| compound | space group | functional | remark | mixing energy relative to SiO₂ and TiO₂ in the C2/c structure [meV atom⁻¹] |
|---|---|---|---|---|
| Ti₅SiO₁₂ | P1 | optB88-vdW | doubtful: it includes the strain energy of another functional's geometry | 7.200 |
| Ti₂SiO₆ | Cc | MACE-MPA-0 (machine-learned potential) | - | 18.58 |